According to WC, Hf2ZrC3 (space group P-3m1) (lattice fixed to that of Hf2TiC3) has a mean density of states in a window of roughly ±0.2 eV centred on E_F of 0.138 states/eV per atom.

At the DFT-PBE level, Pt3NiGeSi3 (space group Pm) shows a mean density of states in a window of roughly ±0.2 eV centred on E_F of 0.275 states/eV per atom.

At the DFT-PBEsol level, Mo6PtAl (space group Pm-3) (under biaxial strain of +1.6% in the (110) plane) (remark: doubtful) shows a mean density of states in a window of roughly ±0.2 eV centred on E_F of 0.626 states/eV per atom.

At the DFT (LDA) level, TaSnTe4 (space group P2/m) shows a mean density of states in a window of roughly ±0.2 eV centred on E_F of 0.436 states/eV per atom.